According to r²SCAN with HSE06 band edges, interstitial O in Mg2GeO4 in Fd-3m (remark: further charges may be stable) has a no. of unpaired electrons for defect charge +1 of 1, a no. of unpaired electrons for defect charge 0 of 0.00 and a no. of unpaired electrons for defect charge -2 of 0.00.